DFT results

## Sc/Cl co-doped Hf0.5Zr0.5O2 (antipolar o-phase, Pbca, 6.25% Sc on cation sites, 3.12% Cl on anion sites), stress-free, one quasi-random Hf15Zr15Sc2O62Cl2 cell
r2SCAN results
remark: not checked against measurements
shortest edge of the pseudocubic cell: 5.051 Å
middle edge of the pseudocubic cell: 5.107 Å
longest edge of the pseudocubic cell: 5.276 Å

## post-reactive complex for InCl3 + Ga(CH3)3 → In(CH3)Cl2 + Ga(CH3)2Cl (ligand exchange, gas phase), singlet
ωB97X-D3(BJ) results
entropy at 298 K and 1 bar relative to the separated reactants: -162.1 J/(mol K)
Cl-Ga distance (additional bond between the two reactants): 2.38 Å
Cl-Ga Mayer bond order (additional bond between the two reactants): 0.52
total Hirshfeld charge on the first reactant's atoms: -0.07 e